First-principles data

crystal  symmetry  case  theory  remark  result
wurtzite AlN  P63mc  nearest-neighbor O_{N}–Li_{Al} pair, charge +1, spin 1, about Cs symmetry, nucleus: Al with 4 N at 1.87 to 1.89 Å, 1.89 Å from the atom with the most spin, mean of 2 alike, the lower in isotropic coupling's size of 2 such  HSE06  the isotropic part lacks core polarization  smallest-magnitude principal value of the ²⁷Al hyperfine tensor -11.5 MHz; intermediate-magnitude principal component of A(²⁷Al) -13.4 MHz; ²⁷Al principal hyperfine constant A_ii (largest in magnitude) -13.8 MHz
gas-phase reaction of RhCl(CO) with SiHCl3 giving the oxidative-addition product RhH(SiCl3)Cl(CO)  -  -  PW6B95-D3(BJ)//ωB97X-D3(BJ)  the same calculation in ωB97M-V missed its lab check on activation energies  H(TS) − H(separated reactants) at 298 K for triplet step 2 of 2 52.4 kJ mol⁻¹
amorphous indium gallium zinc oxide with an atomic ratio of In:Ga:Zn = 2:1:1  -  Zn atom (bonded to 4 O at 1.95 to 2.05 Å), pristine structure from quench run 8  HSE06 on r2SCAN geometries  such values missed their lab check; a learned potential made the glass  ⁶⁷Zn quadrupolar coupling constant C_Q 22.2 MHz
amorphous SiO2 with 4.1 F per nm²  -  N atom (bonded to H, C and N) of intact adsorbed 1,2,4-triazole, coverage 0.69 per nm²  r2SCAN+rVV10  one small patch, and a learned potential made the glass; the surface is metastable, as it has a lower form  interatomic distance between bonded N and H atoms 1.01 angstrom; interatomic distance between bonded N and C atoms 1.33 angstrom; bonded N–N distance 1.35 angstrom; height relative to the topmost heavy atom of the surface before adsorption 1.4 angstrom
Bi3SbTe6  R-3m  interstitial Mg, an ordered alloy, in the growth that favours it most, with chemical potentials relative to the elements of -1.83 eV for Mg  r2SCAN+rVV10 with HSE06 band edges + a hydrogenic model with r2SCAN's band mass  a lower state may be missing; not checked against measurements  formation energy E_f of the defect with charge +1 for a Fermi level at the top of the valence band 0.79 eV; formation energy E_f of the defect with charge 0 for a Fermi level at the top of the valence band 1.49 eV
amorphous In-Ga oxide (In:Ga = 1:1)  -  Ga atom (neighbours O at 1.81, 1.82 and 1.83 Å; H at 1.74 Å; nearest metal Ga at 2.90 Å; 1.74 Å from the defect) at an O vacancy holding one H (charge +1; as H on metal; the missing O was bonded to 1 In and 2 Ga; nearest metals Ga at 1.9 Å, Ga at 1.9 Å, In at 2.4 Å, In at 3.4 Å and Ga at 3.5 Å)  HSE06 on r2SCAN geometries  such values missed their lab check; a learned potential made the glass  ⁷¹Ga C_Q 22.5 MHz; EFG asymmetry parameter η 0.61
Mg/Ge co-doped zinc-blende AlN (25% Mg and 25% Ge, as fractions of cation sites)  -  σ = 0, single SQS configuration, Al24Mg12Ge12N48  LDA  not checked against measurements  cell parameter a 4.431 angstrom
parallel-plate capacitor of wurtzite-type Al0.67Sc0.33N(0001) with both Pt(111) plates grounded  -  8 cation planes thick, ordered alloy with zigzag chains of the rarer cation, fcc Pt strained to fit the film, abrupt single-domain model, with Sc in place of all the outermost cations at its top interface, at the top electrode  LDA on r2SCAN+rVV10 geometries  the same calculation in r2SCAN+rVV10 missed its lab check; a band edge may be pinned at the Fermi level; includes any change in the interface's bonding  change in electron Schottky barrier height on polarization reversal (P away from minus toward the electrode) -0.68 eV
TiB2  P6/mmm  AlB2-type crystal, [0001] tensile test, cell otherwise free to relax  r²SCAN  -  ΔV/V_0 at 1% tensile strain 0.7 %; ΔV/V_0 at 2.5% tensile strain 1.8 %; ΔV/V_0 at 5% tensile strain 3.8 %; ΔV/V_0 at 7.5% tensile strain 5.8 %; ΔV/V_0 at 10% tensile strain 7.8 %; ΔV/V_0 at 12.5% tensile strain 9.9 %
gas-phase reaction W(CH3)6 + CH3OH → W(CH3O)(CH3)5 + CH4  -  -  r2SCAN-D4//ωB97X-D3(BJ)  the same calculation in ωB97M-V missed its lab check on activation energies  enthalpy of the singlet transition state relative to the separated reactants at 298 K 27.1 kJ mol⁻¹
transition state in the aqueous cleavage of the Mo-N bond of MoO2(OH)-NHMoO2OH (a cluster model of the oxidised surface of a nitride of Mo) by acid hydrolysis with H3O⁺  -  3 further explicit waters, etchant at 1 mol/L, hydrolysis; at this point: Mo-N breaks  ωB97M-V/SMD//B3LYP-D4  -  bond order (Wiberg) of the Mo–N linkage to the departing fragment 0.08; IAO net charge q(Mo) of the central atom 1.95 e; leaving N atom charge (IAO) -0.91 e
the aqueous cleavage of the Si-Ge bond of SiH2F-GeH3 (a cluster model of SiGe) by OH⁻  -  3 further explicit waters, etchant at 1 mol/L, associative path  ωB97M-V/C-PCM//B3LYP-D4  this method missed its lab check; the change with temperature is unreliable; rough, as its top isn't a saddle; ωB97M-V's barriers for Ge and SiGe are far above those from measured etch rates  log10 k (Eyring, per bond, k in s⁻¹, 80 °C, 1 M etchant) 5.8